Sb_4 on Ru(0001) with 1 ML of H in fcc hollows, lowest form found, unreacted with the surface by r2SCAN+rVV10 (remark: this method missed its lab check; includes the adatoms' reaction with the surface's H) => binding energy per atom against isolated adatoms (positive if bound) -0.14 eV, energy to detach one atom as an isolated adatom -0.33 eV
Al–O bond cleavage in AlF2(H2O)-OAl(OH)2(H2O) (a cluster model of Al2O3) by HCl in aqueous solution, 3 further explicit waters, etchant at 1 mol/L, its parts already together, a path on which the metal first binds the new group by ωB97M-V/SMD//B3LYP-D4 (remark: this method missed its lab check; includes the metal's uptake of water; the metal may hold too few waters; forms with a further bridge, which can be much lower, were left out) => electronic energy of the reactant complex relative to the separated reactants -140.0 kJ/mol, electronic energy of the first transition state relative to the separated reactants (Al-Cl forms) -109.7 kJ/mol, electronic energy of the intermediate relative to the separated reactants (with the bond whole and a new group other than water on the metal) -124.5 kJ/mol, electronic energy of the product complex relative to the separated reactants -92.7 kJ/mol
α-cristobalite SiO2(101) with 4.9 single silanols per nm², after adding 2.5 HF per nm², one impact of a neutral 50 eV Ar atom, incident along the normal, aimed at a point 0.1 Å from the highest Si atom, on a line that passes 0.65 Å from F 0.4 Å above the top and 0.10 Å from Si 1.1 Å below the top, slab at 0 K, depths below the host's highest atom, negative above it by r2SCAN molecular dynamics (remark: the total energy wasn't well conserved; one trajectory, not a mean) => kinetic energy of the projectile (at 26.1 fs) 13.98 eV, kinetic energy of the projectile (at 35.7 fs) 4.87 eV, kinetic energy of the projectile (at 63.4 fs) 4.89 eV, kinetic energy of the projectile (at 105.4 fs) 3.77 eV, kinetic energy of the projectile (at 153.4 fs) 2.97 eV, kinetic energy of the projectile (at 186.4 fs) 3.02 eV
the reaction Hf(N(CH3)2)2(Cp)* → Hf(N(CH3)2)2* + (Cp)* on Hf/N-terminated HfN(100) by optB88-vdW//rev-vdW-DF2 (remark: the same calculation in rev-vdW-DF2 missed its lab check; the barrier may be too low, as DFT didn't follow the whole path; a much lower path may exist; DFT didn't follow the whole path) => activation barrier from the adsorbed reactant 1.17 eV
amorphous gallium zinc oxide with an atomic Ga:Zn ratio of 2:1, O atom (bonded to 2 Ga and 1 Zn at 1.82 to 2.09 Å), defect-free, quenched sample 3 by r2SCAN with semicore states (remark: such values missed their lab check; a learned potential made the glass) => quadrupole coupling C_Q of ¹⁷O 5.16 MHz
θ-CuAl2 (112)[1-10] STGB containing Zn substituted for Al, 1.21 solute atoms per nm² by r2SCAN (remark: may include another fault beside the boundary; a lower structure may exist) => shortest Zn-Cu distance 2.48 Å, shortest Zn-Al distance 2.69 Å, expansion normal to the boundary, relative to the clean one -0.02 Å
Ti(N(CH3)2)4 adsorbed on Ti5Si3(0001) with Si/Ti termination by optB88-vdW//rev-vdW-DF2 (remark: the same calculation in rev-vdW-DF2 missed its lab check on binding energies) => harmonic free energy of adsorption at 10 Pa (200 °C) -1.44 eV, harmonic free energy of adsorption at 10 Pa (300 °C) -1.06 eV, harmonic free energy of adsorption at 10 Pa (400 °C) -0.68 eV
Ir interstitial defect in hydrogenated a-C with 36 at.% H, charge -1, Fermi level at mid-gap, mean over cells' lowest sites by r2SCAN+rVV10 on r2SCAN geometries (remark: not checked against measurements; the glass is a bond-switching model; charge or spin leaves the guest in some cells) => solution energy (against bulk Ir) 2.21 eV, solution energy (against a free Ir atom) -5.36 eV
individual F atom on the (110) surface of V by RPBE (remark: not checked against measurements; the program warned about an electronic state; the slab's magnetism may be an artefact) => adsorption energy from the free atom (negative if bound) -5.554 eV
amorphous indium gallium oxide with an atomic In:Ga ratio of 1:1, In atom (bonded to 6 O at 2.13 to 2.29 Å), defect-free, quenched sample 8 by LAK on r2SCAN geometries (remark: such values missed their lab check, which had only other elements; a learned potential made the glass) => quadrupole coupling C_Q of ¹¹⁵In 146 MHz
amorphous 5:1:3 indium-gallium-zinc oxide, nearest metal to an H on metal at an O vacancy holding one H (charge +1) by LAK on r2SCAN geometries (remark: such values missed their lab check, which had only other elements; a learned potential made the glass; some sites aren't minima in HSE06; some sites include a lasting rearrangement of the glass) => size of the quadrupole coupling C_Q of ¹¹⁵In (mean over 7 sites where that is In) 214 MHz, size of the quadrupole coupling C_Q of ¹¹⁵In (lowest of 7 sites where that is In) 85 MHz, size of the quadrupole coupling C_Q of ¹¹⁵In (highest of 7 sites where that is In) 281 MHz, scatter (1σ) of the size of the quadrupole coupling C_Q of ¹¹⁵In (over 7 sites where that is In) 71 MHz, size of the quadrupole coupling C_Q of ¹¹⁵In (mean over the 4 sites where it's bonded to 5 O and 1 H) 199 MHz
W(CO)6/AlN(10-10), clean surface, coverage 1.08 per nm², intact by rev-vdW-DF2//r2SCAN+rVV10 (remark: not checked against measurements; at best metastable, as a reacted form is lower in r2SCAN+rVV10; a bond of the surface opens) => adsorption energy (negative if bound) -3.51 eV
C2/m β-Ga2O3 with 5.56% I-for-O substitution (3.2×10²¹ dopants per cm³), periodic array of neutral dopants, site beside 3 Ga (1 of them tetrahedral), at the undoped r2SCAN lattice, site symmetry m by r2SCAN (remark: not checked against measurements) => mean nearest-neighbor distance of I 2.553 Å, shortest nearest-neighbor distance of I 2.508 Å, longest nearest-neighbor distance of I 2.643 Å, displacement of I from the lattice site 0.60 Å, mean nearest-neighbor distance of the replaced atom in the undoped host 1.909 Å
Ti-doped antipolar orthorhombic Pbca ZrO2 with 12.5% of the cation sites occupied by Ti, clamped to the polar phase's (001) plane at +2% biaxial strain, in its own lowest orientation, one quasi-random Zr28Ti4O64 cell by r2SCAN+rVV10 => effective coordination number of Ti 6.2, mean bond length of Ti 2.048 Å, effective coordination number of Zr 6.8, mean bond length of Zr 2.159 Å, effective coordination number of O 3.4, mean bond length of O 2.138 Å
non-crystalline In2O3, reaction In-O + H2 → In-H + H-O of one molecule with one In-O bond, lowest found in a search over such bonds by r2SCAN+rVV10 (remark: this method missed its lab check on reaction energies; a learned potential made the glass; the search is unsure in glasses with a metal; reducing the cations instead may be far more favourable; the attacked bond doesn't fully break) => reaction energy (from the free gas and the empty glass, negative if favourable) -0.44 eV
Rh (space group Fm-3m, No. 225), [1-12] step on the (110) surface, unreconstructed, one layer high, from the vicinal (11 9 -1) surface with terraces 10.9 Å wide by r2SCAN+rVV10 on rescaled PBEsol geometries (remark: this method missed its lab check; run without spin, though a magnetic state lies lower) => step formation energy per period 298 meV, step formation energy per length 64.2 meV/Å
Si(100)-(2×1), with one OH and one H on each dimer, and every OH on the same side of the row, after 3.4 exchanges per nm² of OH for Cl, one impact of a neutral 25 eV Ar atom, incident along the normal, on a line that passes 1.39 Å from Cl 1.9 Å above the top and 1.74 Å from Si 0.1 Å below the top, slab at 0 K by r2SCAN molecular dynamics (remark: not checked against measurements; a longer run might end differently; one trajectory, not a mean) => number of the slab's bonds left broken (between the atoms that remain, after relaxing) 2, number of new bonds in the slab (between the atoms that remain, after relaxing) 1
Zn-Si co-doped h-BN-like GaN (8.33% Zn, 8.33% Si of cation sites), constrained to be planar, clamped to the wurtzite phase's (0001) plane at 0% biaxial strain, one quasi-random Ga40Zn4Si4N48 cell by LDA (remark: not checked against measurements) => lattice constant a 3.138 Å, lattice constant c 4.952 Å
NF3/m-HfO2(001) (clean surface), coverage 0.95 per nm², reacted: split into N (on O) and 3 × F (on Hf), 3 F-N bonds opened by RPBE-D3//r2SCAN+rVV10 (remark: not checked against measurements; the surface is metastable, as it has a lower form; other products may be lower) => reactive adsorption energy from the gas (negative if exothermic) -7.02 eV
reaction Mo(CH2CHCH2)Cp(CO)2* → Mo(CH2CHCH2)Cp(CO)* + CO* on Mo(321) precovered with 6.6 CO per nm², 1.67 nm² cell by r2SCAN+rVV10//rev-vdW-DF2 (remark: the same calculation in rev-vdW-DF2 missed its lab check on clean surfaces' barriers; the saddle has no imaginary mode on a rigid slab; the clean surface was searched harder than the layer; the saddle is mainly another motion than the bond's breaking) => energy of the transition state less that on the clean surface, both relative to the gas 2.17 eV
gaseous LaH(tBu)2, name: bis(tert-butyl)hydridolanthanum by r2SCAN-D4//ωB97X-D3(BJ) (remark: not checked against measurements) => vertical ionization energy 6.56 eV, adiabatic ionization energy 5.90 eV, vertical electron affinity 0.45 eV, adiabatic electron affinity (the anion is rearranged) 0.63 eV, anion vertical detachment energy (the anion is rearranged) 0.69 eV
an O vacancy near the interface of SiO2 on Si0.5Ge0.5(001) strained to Si, 0.4 Å into the amorphous SiO2 from interface 1, at a site bonded to 2 Si by HSE06 (remark: one site in one model) => net spin moment (charge state 0) 0.00 μB, shortest distance across the vacancy, Si-Si (charge state 0) 3.99 Å
amorphous 3:1:1 indium-gallium-zinc oxide, Ga atom (bonded to 4 O and 1 H; to 4 O without the defect; 1.79 Å from the defect) at interstitial H (charge -1; as H on metal; nearest metals Zn at 1.6 Å, Ga at 1.8 Å, In at 3.1 Å, In at 3.3 Å and In at 3.3 Å) by r2SCAN (remark: such values missed their lab check; a learned potential made the glass; usually not the lowest form at this charge) => quadrupole coupling C_Q of ⁷¹Ga 15.5 MHz, field-gradient asymmetry η 0.47
carbon interstitial (C_i) in the vicinity of the SiO2–4H-SiC(1-100) interface, 0.6 Å into the amorphous SiO2 from interface 2, bonded to 1 C + 1 O at charge +2, bonded to 1 C + 2 Si at charge -2 by HSE06 (remark: one site in one model; not converged with the cell's size; this method missed its lab check) => effective correlation energy U (charge -1) 0.45 eV